With rev-vdW-DF2 on r²SCAN+rVV10 geometries, we obtain for the reaction P-O + HF → P-F + H-O of one molecule with one P-O bond in PSG with a 1:8 P:Si atomic ratio (modeled as Si32P4O74) (for one 1.58 Å P–O bond chosen for its low-energy transition state, attacked P coordinated by 4 O, leaving O by 2 P, P–O–P angle 132°) (remark: not checked against measurements; the glass is a bond-switching model; other bonds change too; the molecule is no longer intact at the start) an encounter complex energy relative to the infinitely separated molecule and glass of -0.32 eV.